RPBE gives Ti on Al(111) in pseudomorphic registry (remark: the same calculation in r2SCAN+rVV10 missed its lab check on wetting) an energy per atom to add monolayer 1 from the unstrained bulk metal (negative if it wets) of 0.34 eV, an energy per atom to add monolayer 2 from the unstrained bulk metal of -0.05 eV, an energy per atom to add monolayer 3 from the unstrained bulk metal of 0.06 eV, a change in surface energy from the first monolayer, against the bulk metal of 0.75 J/m², a binding energy per atom of the first monolayer against free atoms (positive if bound) of 4.48 eV and an energy per atom to bury the first monolayer under the substrate's top layer of -0.79 eV.
harmonic transition-state theory on r2SCAN+rVV10//rev-vdW-DF2 gives the reaction Rh(EtCp)(chd)* + O* → Rh(cyclo[CH2CHCHCHCHCH])(EtCp)* + OH* on Rh(211) (chd: 1,3-cyclohexadiene) (remark: the same calculation in rev-vdW-DF2 missed its lab check on barriers; the barrier may be too low, as DFT didn't follow the whole path; a much lower path may exist; the slab's lower magnetic state isn't used) a log10 of the forward rate constant in s⁻¹ (200 °C, per site at unit coverages) of -7.2, a log10 of the forward rate constant in s⁻¹ (300 °C, per site at unit coverages) of -3.7 and a log10 of the forward rate constant in s⁻¹ (400 °C, per site at unit coverages) of -1.2.
HSE06 on r2SCAN geometries predicts that an O atom (bonded to 1 Ga and 3 Zn; 3.54 Å from the defect) at an O vacancy holding one H (charge -1; as H on metal; the missing O was bonded to 1 In, 1 Ga and 1 Zn; nearest metals Ga at 1.7 Å, In at 2.1 Å, Zn at 2.5 Å, Ga at 2.9 Å and Ga at 3.1 Å) in amorphous In-Ga-Zn-O (In:Ga:Zn = 1:2:1) (remark: such values missed their lab check; a learned potential made the glass; it may ionize in a larger cell; metals trap two of the electrons, and in HSE06 such forms are almost never as stable as charge +1) has a quadrupole coupling C_Q of ¹⁷O of -3.44 MHz.
r2SCAN+rVV10 gives AsH3 adsorbed on a free monolayer of h-BN (coverage 0.74 per nm², intact) a shortest nonbonded distance from adsorbate As to surface N of 3.40 Å and a largest change in As-H bond length on adsorption of 0.002 Å.
r2SCAN on r2SCAN+rVV10 geometries predicts that a surface Hf atom (bonded to 5 O, and to O of the adsorbate; 2.4 Å below the adsorbate-free surface's top heavy atom) beside reacted HCHO (turned into CH3O2 (with OH from the slab, on Hf)) on amorphous HfO2 with 6.7 OH per nm² (coverage 0.84 per nm²) (remark: one small patch, and a learned potential made the glass; other products may be lower) has a Bader charge of Hf (ground state) of 2.65 e and a Bader charge of Hf (with the core hole, counting its charge) of 2.81 e.
transition-state theory on rev-vdW-DF2//r2SCAN+rVV10 predicts that the reaction [C4H9S]* + MoCl5 → Cl* + [C4H9S]MoCl4 at a full inhibitor layer of butanethiol (bound by BuSH → C4H9S* + ½ H2; 6.1 per nm²) on bare Cu(111) (1.48 nm² cell, gas at 10 Pa) (remark: not checked against measurements; a higher saddle may lie on the way; an inhibitor lifts off the surface, over an unknown barrier; from a constrained structure, not a true saddle; includes a rearrangement of the surface; the adsorbed precursor is ionized, so this holds only at about one per cell; the separated products may be too high; the top may be a constrained point on the way into the layer; with estimated vibrations) has a log10 of the net rate per site in s⁻¹, ignoring competing reactions (250 °C) of -16.6, a log10 of the net rate per site in s⁻¹, ignoring competing reactions (400 °C) of -13.0 and a log10 of the net rate per site in s⁻¹, ignoring competing reactions (550 °C) of -10.8.
r²SCAN predicts that a Ga atom (neighbours O at 1.82, 1.83 and 1.89 Å; nearest metal Ga at 2.89 Å; 1.87 Å from the defect) at an O vacancy (charge +1; the missing O was bonded to 3 Ga; nearest metals Ga at 1.7 Å, Ga at 1.9 Å, Ga at 2.6 Å, Zn at 3.4 Å and Ga at 3.4 Å) in amorphous In-Ga-Zn-O (In:Ga:Zn = 1:4:1) (remark: a learned potential made the glass; this form is never the stable one in HSE06) has a net s spin on the atom (in its PAW sphere) of 0.031 electrons, a net p spin on the atom (in its PAW sphere) of 0.054 electrons and a net d spin on the atom (in its PAW sphere) of 0.015 electrons.
ωB97M-V//ωB97X-D3(BJ) predicts that the reaction SiClI$_{3}$⁺(g, rearranged) → SiClI$_{2}$⁺(g) + I(g) (remark: not checked against measurements) has a dissociation energy at 0 K of 0.93 eV.
LAK on r2SCAN geometries gives a Ga atom (bonded to 4 O at 1.80 to 1.94 Å) in low-density amorphous InGaZnO$_{4}$ (5.53 g/cm³) (pristine structure from quench run 2) (remark: such values missed their lab check; a learned potential made the glass; the sign means little, as η is near 1) a quadrupole coupling C_Q of ⁷¹Ga of -21.4 MHz.
rev-vdW-DF2 gives the reaction of surface-bound C$_{6}$H$_{6}$ with one oxygen adatom to yield an adsorbed CCHCHCHCHCH ring and adsorbed OH on the (0001) face of ruthenium a C-H distance in the transition state (breaking bond) of 1.52 Å, a H-O distance in the transition state (forming bond) of 1.19 Å, a magnitude of the transition state's imaginary frequency (rigid slab) of 1379 cm-1, a net Bader charge on the adsorbate in the transition state of -1.13 e and a zero-point correction to the forward barrier of -0.15 eV.
transition-state theory on HSE06-D3(BJ)//r2SCAN+rVV10 gives the reaction Ru(C5H5)* + H2 → RuH(C5H5)* + H* (with that H on an atom that held the fragment) on methylated amorphous SiO2 (a model of SiOCH), with 2.8 Si-CH3 and 1.4 OH per nm², carrying the product of O-H* + RuCp2 → O-Ru(C5H5)* + CpH (lateral cell area 1.45 nm², under 10 Pa of gas) (remark: not checked against measurements; one patch of a glass that a learned potential made; the product can fall back, so it assumes a further step that takes 1 s; the slab may have a lower form) a log10 of the net rate per site in s⁻¹, ignoring competing reactions (150 °C) of -14.9, a log10 of the net rate per site in s⁻¹, ignoring competing reactions (250 °C) of -14.0, a log10 of the net rate per site in s⁻¹, ignoring competing reactions (350 °C) of -13.4 and a log10 of the net rate per site in s⁻¹, ignoring competing reactions (450 °C) of -12.9.
r2SCAN+rVV10 predicts that CO on Ge(100)-(2×1) with each dimer atom capped by a single H (coverage 0.78 × 10¹⁴ cm⁻², molecular state) has a net Bader charge on the adsorbate of -0.03 e and a vacuum level shift on adsorption of 0.02 eV.